DFT results

Crystal & Space group & Case & Theory & Lowest optical phonon at the zone centre (negative if imaginary) [cm⁻¹] \\
\hline
SrCO3 & R3m & -0.75% uniaxial strain along [0001] & PBEsol & 126.1 \\